Calculated properties

Within RPBE on r²SCAN geometries, substitutional Be solute on the Pt site at a coherent (111) twin boundary in platinum (Fm-3m, cubic) (remark: not checked against measurements) is found to have a segregation energy at the site closest to the fault plane (negative = bound) of 0.038 eV and a ΔE_seg (most favorable site near the fault, negative = segregation favored) of -0.022 eV.